According to transition-state theory on r²SCAN+rVV10, the reaction Mo(MeCp)(CO)2(NO) → Mo(MeCp)(CO)(NO)* + CO (Mo(MeCp)(CO)2(NO) = dicarbonyl(methylcyclopentadienyl)(nitrosyl)molybdenum) at a full inhibitor layer of acetic acid (bound by AcOH + NH2* → C2H3O2* + NH3; 4.3 per nm²) on a-Si3N4 slab terminated by NH2 (4.3 nm⁻²) and NH (4.3 nm⁻²) (1.16 nm² cell, gas at 10 Pa) (remark: not checked against measurements; an unconfirmed saddle; its edge-sharing tetrahedra may be unusually reactive; one patch of a glass that a learned potential made; the slab has a lower form; with estimated vibrations) has a log10 of the net rate per site in s⁻¹, ignoring competing reactions (150 °C) of -23.0, a log10 of the net rate per site in s⁻¹, ignoring competing reactions (250 °C) of -18.9 and a log10 of the net rate per site in s⁻¹, ignoring competing reactions (350 °C) of -16.1.

According to transition-state theory on r²SCAN+rVV10, the reaction Ru(chd)(CO)3 → Ru(chd)(CO)2* + CO (Ru(chd)(CO)3 = tricarbonyl(1,3-cyclohexadiene)ruthenium) on methylated amorphous SiO2 (a model of SiOCH), with 2.8 Si-CH3 and 1.4 OH per nm² (1.45 nm² cell, gas at 10 Pa) (remark: this method missed its lab check on sticking probabilities; one patch of a glass that a learned potential made; the slab may have a lower form; with estimated vibrations) has a log10 of the net rate per site in s⁻¹, ignoring competing reactions (150 °C) of -13.1, a log10 of the net rate per site in s⁻¹, ignoring competing reactions (250 °C) of -10.9, a log10 of the net rate per site in s⁻¹, ignoring competing reactions (350 °C) of -9.4 and a log10 of the net rate per site in s⁻¹, ignoring competing reactions (450 °C) of -8.2.